Simulation summary

| Formula | Space group | System | Theory | Result |
|---|---|---|---|---|
| Zn₅CdSSe₅ | Cm | +2.4% shear strain between [001] and [010] | r2SCAN | elastic strain energy 0.985 meV atom⁻¹; shear stress 0.569 GPa |
| CdCu₂GeTe₄ | I-42m | +0.8% uniaxial strain along [001] | PBEsol | elastic strain energy 0.207 meV atom⁻¹; uniaxial stress σ (positive in tension) 0.294 GPa |
| wurtz-stannite Cu₂MgSiS₄ | - | +0.5% biaxial strain in the (001) plane | LDA | elastic strain energy 0.500 meV atom⁻¹; average in-plane stress (σxx + σyy)/2 (tensile > 0) 0.688 GPa |
| Ta8Al | I4/mmm | +1% biaxial strain in the (001) plane | PET-OMAD-S (machine-learned potential) | elastic strain energy 1.631 meV atom⁻¹; average in-plane stress (σxx + σyy)/2 (tensile > 0) 1.429 GPa |
| Al₂GaP₂As | P3m1 | +2.25% biaxial strain in the (0001) plane, other dimensions held | GFN1-xTB (tight binding) | elastic strain energy 10.28 meV atom⁻¹; average in-plane stress (σxx + σyy)/2 (tensile > 0) 3.235 GPa |
| 2H-Ge | - | +0.8% biaxial strain in the (0001) plane | MS-PBEl | elastic strain energy 2.120 meV atom⁻¹; average in-plane stress (σxx + σyy)/2 (tensile > 0) 1.764 GPa |
| ordered Mg₀.₇₅Hg₀.₂₅S | P-43m | +3% biaxial strain in the (110) plane, other dimensions held | PBEsol+D4 | elastic strain energy 16.48 meV atom⁻¹; average in-plane stress (σxx + σyy)/2 (tensile > 0) 3.647 GPa |
| ordered Cd₀.₂₅Zn₀.₇₅Se₀.₇₅Te₀.₂₅ | Cm | -3% uniaxial strain along [001] | MACE-MPA-0 (machine-learned potential) | elastic strain energy 3.651 meV atom⁻¹; uniaxial stress σ (positive in tension) -1.429 GPa |
| NiAs-type MgTe | - | +1% biaxial strain in the (0001) plane | r2SCAN | elastic strain energy 1.766 meV atom⁻¹; average in-plane stress (σxx + σyy)/2 (tensile > 0) 1.057 GPa |
| Al₂Ga₃BAs₆ | P3m1 | -0.8% biaxial strain in the (0001) plane | PBEsol | elastic strain energy 1.420 meV atom⁻¹; average in-plane stress (σxx + σyy)/2 (tensile > 0) -1.360 GPa |
| Al₂InBN₄ | P-42m | +2% biaxial strain in the (001) plane | MS2 | elastic strain energy 8.049 meV atom⁻¹; average in-plane stress (σxx + σyy)/2 (tensile > 0) 6.295 GPa |
| Cd3Hg3Se2Te4 | Cm | +2.4% uniaxial strain along [010], other dimensions held | PBEsol | elastic strain energy 3.583 meV atom⁻¹; uniaxial stress σ (positive in tension) 1.444 GPa |